Computed values

With PBEsol with a finer k-mesh on r2SCAN+rVV10 geometries, we obtain for (0001)-oriented wurtzite Al0.67Sc0.33N between shorted (111)-oriented aluminum electrodes (8 cation planes thick, ordered alloy with zigzag chains of the rarer cation, fcc Al strained to fit the film, abrupt single-domain model, with 1 N removed and 1 O added for each outermost cation at its top interface) (remark: not checked against measurements; an electrode reconstructed) an areal energy difference ΔE/A (polarised up minus polarised down) of 0.24 J/m^2.
With LDA on r2SCAN+rVV10 geometries, we obtain for a tetragonal P4mm BaTiO3(001) slab between two TiN(001) contacts held at the same potential (16 cation planes thick, ending in TiO2 below and BaO above, rock-salt TiN strained to fit the film, abrupt single-domain model) (remark: not checked against measurements; the electrode is strained by up to 6.1%) an areal energy difference ΔE/A (polarised up minus polarised down) of 0.83 J/m^2.
With r2SCAN+rVV10, we obtain for a shorted capacitor of tetragonal (P4mm) PbTiO3 (001) between Pt(001) electrodes (17 cation planes thick, ending in PbO, fcc Pt strained to fit the film, abrupt single-domain model, with La in place of all the outermost cations at its top interface) (remark: not checked against measurements) an areal energy difference ΔE/A (polarised up minus polarised down) of 0.79 J/m^2.
Calculations on a short-circuited SrRuO3/PbTiO3/SrRuO3 (001) capacitor with a tetragonal P4mm film and SrO-terminated electrodes (17 cation planes thick, ending in TiO2, cubic perovskite SrRuO3 strained to fit the film, abrupt single-domain model, with Zr in place of all the outermost cations at its top interface) with PBEsol on r2SCAN+rVV10 geometries (remark: not checked against measurements) yield an areal energy difference ΔE/A (polarised up minus polarised down) of 0.41 J/m^2.
With r2SCAN+rVV10, we obtain for FE PbTiO3 (tetragonal, P4mm, (001) orientation) between the Ir-terminated faces of two IrAl(001) electrodes shorted together (16 cation planes thick, ending in TiO2 below and PbO above, CsCl-type IrAl strained to fit the film, abrupt single-domain model) (remark: not checked against measurements; the electrode is strained by up to 8.3%) an areal energy difference ΔE/A (polarised up minus polarised down) of -0.75 J/m^2.
Calculations on a short-circuited Ru(0001)/Hf0.5Zr0.5O2(111)/Ru(0001) capacitor with a polar Pca2_1 film (6 cation planes thick, ordered alloy, hcp Ru strained to fit the film, abrupt single-domain model, polarization counted from cubic fluorite, with Al in place of all the outermost cations and 1/2 O removed for each outermost cation at its top interface) with PBEsol with a finer k-mesh on r2SCAN+rVV10 geometries (remark: not checked against measurements) yield an areal energy difference ΔE/A (polarised up minus polarised down) of -0.19 J/m^2.
Calculations on a shorted metal-ferroelectric-metal structure of Pca2_1 Hf0.5Zr0.5O2(001) with Ti-terminated TiN(111) as top and bottom electrodes (8 cation planes thick, ordered alloy, rock-salt TiN strained to fit the film, abrupt single-domain model, polarization counted from cubic fluorite, with 1/2 F added for each outermost cation at its top interface) with spin-polarized r2SCAN+rVV10 on geometries relaxed without spin (remark: not checked against measurements) yield an areal energy difference ΔE/A (polarised up minus polarised down) of -0.14 J/m^2.
Calculations on a shorted capacitor of tetragonal (P4mm) PbTiO3 (001) between Pd(001) electrodes (16 cation planes thick, ending in TiO2 below and PbO above, fcc Pd strained to fit the film, abrupt single-domain model) with RPBE on r2SCAN+rVV10 geometries (remark: not checked against measurements) yield an areal energy difference ΔE/A (polarised up minus polarised down) of -2.00 J/m^2.
Calculations on (0001)-oriented wurtzite Al0.67Sc0.33N between shorted (111)-oriented platinum electrodes (8 cation planes thick, ordered alloy with zigzag chains of the rarer cation, fcc Pt strained to fit the film, abrupt single-domain model, with 1/3 N removed for each outermost cation at its top interface) with PBEsol on r2SCAN+rVV10 geometries (remark: not checked against measurements) yield an areal energy difference ΔE/A (polarised up minus polarised down) of 0.49 J/m^2.
With PBEsol with a finer k-mesh on r2SCAN+rVV10 geometries, we obtain for a shorted capacitor of tetragonal (P4mm) BaTiO3 (001) between RuO2-ended SrRuO3(001) electrodes (17 cation planes thick, ending in BaO, cubic perovskite SrRuO3 strained to fit the film, abrupt single-domain model, with Sr in place of all the outermost cations at its top interface) (remark: not checked against measurements) an areal energy difference ΔE/A (polarised up minus polarised down) of -0.02 J/m^2.
Calculations on FE BaTiO3 (tetragonal, P4mm, (001) orientation) between the Co-terminated faces of two CoAl(001) electrodes shorted together (16 cation planes thick, ending in TiO2 below and BaO above, CsCl-type CoAl strained to fit the film, abrupt single-domain model) with r2SCAN+rVV10 (remark: not checked against measurements) yield an areal energy difference ΔE/A (polarised up minus polarised down) of -0.01 J/m^2.
With PBEsol with a finer k-mesh on r2SCAN+rVV10 geometries, we obtain for a tetragonal P4mm PbTiO3(001) slab between two TiN(001) contacts held at the same potential (16 cation planes thick, ending in TiO2 below and PbO above, rock-salt TiN strained to fit the film, abrupt single-domain model) (remark: not checked against measurements; the electrode is strained by up to 8.1%) an areal energy difference ΔE/A (polarised up minus polarised down) of 1.68 J/m^2.